clean AlN(10-10) surface, recoil ejection of N from the surface, 12.51 eV N recoil perpendicular to and away from the surface, site 0.84 Å below the outermost atom, 4 N–Al surface bonds, cell area 0.93 nm², 0 K, one run | r2SCAN molecular dynamics | rise of the N (at 43.17 fs): 3.53 Å | rise of the N (at 56.76 fs): 4.04 Å | rise of the N (at 72.92 fs): 4.51 Å
bare cubic TaN(100), recoil ejection of N from the surface, outermost N atom with 5 N-Ta bonds to the surface, 7.99 eV recoil along the outward surface normal, 0.77 nm² cell, 0 K, single trajectory | r2SCAN molecular dynamics | rise of the N (at 5.21 fs): 0.54 Å | rise of the N (at 10.87 fs): 1.07 Å | rise of the N (at 16.46 fs): 1.51 Å | rise of the N (at 25.55 fs): 2.03 Å | rise of the N (at 38.98 fs): 2.55 Å | rise of the N (at 55.73 fs): 3.05 Å